Simulation summary

We ran PET-OMat-S (machine-learned potential) on Sr2TaNO3 (space group Immm) (+3% isotropic strain within the (001) plane) and found that its energy relative to the unstrained cell is 22.13 meV/atom and its mean in-plane stress, positive in tension is 7.357 GPa.
When GeSc4Se7 (space group P-3m1) (+1.5% uniaxial strain along [11-20]) is calculated with rev-vdW-DF2, the energy relative to the unstrained cell is 1.354 meV/atom and the uniaxial stress, positive in tension is 1.251 GPa.
We ran MACE-MPA-0 (machine-learned potential) on Mo4CrMn3 (space group P4/mmm) (+3% (001) biaxial strain, out-of-plane dimension fixed) and found that its energy relative to the unstrained cell is 31.98 meV/atom and its mean in-plane stress, positive in tension is 11.50 GPa.
We ran DFT (PBEsol) on C40 chromium disilicide (space group P6_222) (+1.5% isotropic strain within the (0001) plane) and found that its energy relative to the unstrained cell is 6.945 meV/atom and its mean in-plane stress, positive in tension is 6.224 GPa.